Simulation summary

* single Ru adatom on a pseudomorphic two-layer Pd film on Ru(0001): r²SCAN+rVV10 (remark: the added element's arrangement is assumed) closest Pd separation at the energetically most favourable adsorption site 2.46 angstrom, adatom height at the lowest-energy site, relative to the outermost atom of the clean surface 1.86 angstrom, QTAIM (Bader) charge at the minimum-energy site 0.44 e, unsigned Hirshfeld spin moment of the adatom in its ground-state adsorption site 3.13 Bohr magnetons, energy in the hcp hollow less that in the fcc hollow -0.004 eV
* a single W adatom on one layer of pseudomorphic Pd on Mo(110): r²SCAN+rVV10 (remark: the added element's arrangement is assumed) nearest-neighbor Pd distance at the saddle point of the minimum-barrier hop 2.47 angstrom, zTS − z_top(clean) for the lowest-barrier hop 2.01 angstrom, Bader charge at the saddle point of the lowest-barrier hop 0.42 e, magnitude of the Hirshfeld atomic spin population N↑ − N↓ of the adatom at the easiest hop's saddle point 3.36 Bohr magnetons